DFT results

| Compound | Symmetry | Method | Result |
|---|---|---|---|
| tetragonal BaBe₅P₄ | I-4m2, #119 | r2SCAN | cell volume per atom 15.6 Å3/atom |
| orthorhombic AgCrTiSe₄ | Ima2, #46 | r2SCAN | cell volume per atom 22.4 Å3/atom |
| orthorhombic La₂CdAl₃ | Pmma, #51 | r2SCAN | cell volume per atom 23.3 Å3/atom |
| hexagonal MoPt₃ | P6₃/mmc, #194 | PBE | modulus of elasticity in shear 100.2 GPa; Young modulus 267 GPa |